vdW-DF3-opt1 run on SrZnSbF [P4/nmm], neutral Sb vacancy, relative to the pure elements, supercell of 32 atoms (remark: doubtful: it includes the strain energy of another functional's geometry) finished: E_f = 1.86 eV
PBEsol run on Hf3NbAg4Ge8 [I4mm] finished: enthalpy of formation = -0.34 eV per atom
HSE06 run on Mo2VO6 [P42/mnm] finished: density of electronic states g(E) within roughly 0.4 eV on either side of the Fermi level = 0.119 states/eV per atom, spin polarisation in the vicinity of the Fermi level = -18.90 %, highest spin magnetic moment among all atomic sites = 1.357 μ_B
PBEsol run on Sc2Pd2Sn [R-3m], (0001) slab, 9.8 Å slab finished: work function Φ = 3.03 eV
LDA run on AgSn4Sb5 [I4/mmm], (001) slab, 15.0 Å slab finished: computed energy gap = 0.00 eV
HSE06 run on ZrTi4Ir [C2/m], (010) slab, 9.0 Å slab finished: work function Φ = 4.16 eV
PBEsol run on Mn2Al2SiGe [Imma] finished: D_calc = 5.231 g/cm^3, mean nearest-neighbor separation = 2.454 angstrom, lattice parameter a = 5.399 angstrom, b-axis length = 5.413 angstrom, c-axis length = 11.50 angstrom, mean separation ⟨d⟩ between germanium and its 9 closest neighbors = 2.581 angstrom
BEEF-vdW run on Sc2ZrN2 [R-3m] (remark: doubtful: it includes the strain energy of another functional's geometry) finished: enthalpy of formation = -1.46 eV per atom
vdW-DF-C09 run on BaGaAl [P-6m2], (11-20) slab, 13.3 Å slab finished: density of electronic states g(E) within roughly 0.2 eV on either side of the Fermi level = 0.731 states/eV per atom
MS-B86bl run on Mo2STe3 [P3m1], neutral Te vacancy (site 3 of 3), 24-atom cell, from the pure elements (remark: doubtful: it includes the strain energy of another functional's geometry) finished: E_f = 2.31 eV
rMS-RPBEl run on TaMo3S7Te [P3m1], neutral Mo vacancy (site 1 of 3), relative to the pure elements, supercell of 36 atoms (remark: doubtful: it includes the strain energy of another functional's geometry) finished: E_f = 4.02 eV
PBEsol run on Ba2MgAu3Zn4 [P-4m2], neutral Au vacancy (4-fold site), relative to the pure elements, supercell of 30 atoms finished: E_f = 1.78 eV
r²SCAN run on ScSbO4 [Cmmm] finished: B_0 = 193 GPa
HISS run on RuNi3Al4 [P4/mmm], Pt at the Ni position (next to 8 Al and 6 Ni), substitution level 1/12 finished: density of electronic states g(E) within roughly 0.4 eV on either side of the Fermi level = 0.233 states/eV per atom
PBEsol run on TaNbNi [Fmmm], (110) slab, 8.4 Å slab finished: work function Φ = 4.28 eV
r2SCAN+D3(BJ)-ATM run on TiSn2TaS8 [P2/m], sheet, 1 layer finished: computed energy gap = 0.00 eV